Computed values

- TiNbGe2Si2 (space group #22): PBEsol lowest optical phonon frequency at Γ (imaginary shown as negative) 120.0 cm⁻¹
- W2N3I3 (space group #6): rVV10 ΔHf -0.24 eV per atom
- In2AlSe4 (space group I-4): PET-OMat-S (machine-learned potential) volume 30.5 Å³/atom
- La4Zr3TiBi2Sb2 (space group #5): r2SCAN+D3(BJ)-ATM DOS within ~0.4 eV of EF 0.854 states/eV per atom, spin polarization near EF -23.65 %, highest spin magnetic moment among all atomic sites 1.634 Bohr magnetons
- Fe6CoSi7 (space group #123): HSE06 ΔHf -0.04 eV per atom
- CsAsCl6 (space group #216), keeping the CsVCl6 lattice: SCAN average electron effective mass 0.68 mₑ
- NbTa7 (space group #123): r2SCAN volume 18.1 Å³/atom
- Cr3Si-type V3Ge, -1.5% strain applied along the [110] axis: HSE06 DOS within ~0.2 eV of EF 0.914 states/eV per atom
- Li7NbO6 (space group R3): LDA volume 8.9 Å³/atom
- PdIn2F5 (space group #123), +2% isotropic strain within the (001) plane: r2SCAN volume 19.3 Å³/atom
- YRh6Ge4 (space group #187): TPSS DOS within ~0.4 eV of EF 0.429 states/eV per atom
- Zr4N2O5 (space group #108), +2% isotropic strain within the (110) plane: r2SCAN+rVV10 calculated direct band gap 2.912 eV